First-principles data

We ran HISS on oxygen-vacancy–nitrogen complex near the interface of an amorphous Al2O3 film on amorphous SiO2 (within non-crystalline Al2O3, 1.2 Å from interface no. 1) (remark: one site in one model; the glass itself may hold the carrier; includes a wider rearrangement of the stack; the same calculation in HSE06 missed its lab check) and found that its (+3/+2) charge transition level above the VBM of amorphous Al2O3 is 0.35 eV.